DFT (r2SCAN) run on Cd1 Hg1 O2 (P4/nmm) finished: formation enthalpy = -0.74 eV atom⁻¹